| Crystal | Symmetry | System | Functional | Remark | Result |
|---|---|---|---|---|---|
| [MoO₃(H₂SiO₄)]²⁻(aq) | - | tetrahedral, singlet, ligand bound by 1 O, protonated at O ×2; ligand, in any protonation state: silicate | ωB97M-V/SMD//B3LYP-D4 with no outer waters | - | HOMO energy level (E_HOMO) -9.618 eV; LUMO level (possibly a diffuse orbital) 0.773 eV; Gibbs energy of solvation in a continuum solvent -842.0 kJ mol⁻¹; dipole moment in the center-of-mass frame 3.72 D |
| amorphous In-Ga-Zn oxide (In:Ga:Zn = 2:1:1) | - | O atom (bonded to 2 In and 1 Zn; to 3 In and 1 Zn without the defect; 2.42 Å from the defect) at an O vacancy (charge 0; the missing O was bonded to 4 In; nearest metals In at 1.9 Å, In at 2.2 Å, In at 2.6 Å, In at 2.7 Å and Zn at 3.2 Å) | r²SCAN | such values missed their lab check; a learned potential made the glass | C_Q(¹⁷O) 3.75 MHz; EFG tensor asymmetry 0.49 |
| the reaction W((CH3)3CN)2* → W(CH3C(CH2)(CH3)N)((CH3)3CN)* + H* on W(110) | - | - | optB88-vdW//rev-vdW-DF2 | the same calculation in rev-vdW-DF2 missed its lab check | activation energy from the adsorbed reactant 0.98 eV |
| ZnInGaO4 | R3m | Pt on Zn's site, ordered model, charge +2, 2 unpaired electrons, no free-carrier scattering, 1e20 defects/cm³, averaged over directions | PBEsol (partly with r2SCAN force constants) + T-matrix and Boltzmann transport | the same calculation in r2SCAN missed its lab check on dopants that give free carriers; the defect's scattering is probably a little low; leaves out scattering by the defect's spin or reorientation; the real, disordered material conducts heat much less well; probably a little high, from the phonon mesh | lattice thermal conductivity reduction at room temperature 39 %; additional thermal resistivity at room temperature 27 m K/kW |